Calculated properties

We ran harmonic transition-state theory on r2SCAN+rVV10//rev-vdW-DF2 on the reaction IrCp(CO)2* + H* → Ir(CO)2* + CpH* on Si-terminated IrSi(011) (axes b < a < c) (remark: the same calculation in rev-vdW-DF2 missed its lab check on barriers; the saddle is only one stage's, and another may be higher; DFT didn't follow the whole path; an earlier saddle may be higher) and found that its log10(k<sub>f</sub>/s⁻¹) at 200 °C, per site at unit coverages is -2.6, its log10(k<sub>f</sub>/s⁻¹) at 300 °C, per site at unit coverages is 0.0, its log10(k<sub>f</sub>/s⁻¹) at 400 °C, per site at unit coverages is 1.9 and its log10 of the reverse rate constant in s⁻¹ at 300 °C, per site at unit coverages is -11.3.
When the isolated neutral H–Au diatomic system (lowest electronic state found, positive if the Au end is positive) is calculated with scalar-relativistic r2SCAN, the μ(R = 0.3 Å) is 0.33 D, the μ(R = 0.35 Å) is 0.41 D, the μ(R = 0.4 Å) is 0.46 D, the μ(R = 0.45 Å) is 0.49 D, the μ(R = 0.5 Å) is 0.52 D and the μ(R = 0.6 Å) is 0.56 D.
We ran HISS + one-dimensional multiphonon theory with HSE06 coupling on a complex of an O monovacancy and Al substituting for Zn in InGaZnO<sub>4</sub> (space group P2/m) (with its cations ordered, on the O site with 2 Ga + 2 Zn neighbours at a mean 2.03 Å, net spin 1 μB at charge +2 and 0 μB at charge +1, in a metastable form at charge +2) (remark: one charge is never the lowest (negative U); the pair isn't bound at some charges; depends on where the coupling is taken; such values missed their lab check badly, and real capture can be far faster) and found that its hole-capture cross section of the +1 charge state at room temperature, direct multiphonon process is 6.2e-20 cm².
We ran transition-state theory on optB88-vdW//r2SCAN+rVV10 on the reaction HfCl4 → HfCl3* + Cl* at a full inhibitor layer of butanal (bound by butanal → C4H7O* + H*; 3.8 per nm²), less one molecule per cell, on bare C54-TiSi2(001) (1.57 nm² cell, gas at 10 Pa) (remark: not checked against measurements; other bonds change too; the inhibitors move aside, over an unknown barrier; the slab has a lower form; with estimated vibrations) and found that its log10 of the back-reaction rate constant in s⁻¹ at 250 °C is 12.5 and its base-10 logarithm of the per-site forward rate in s⁻¹ at 250 °C, assuming no reverse reaction is 4.1.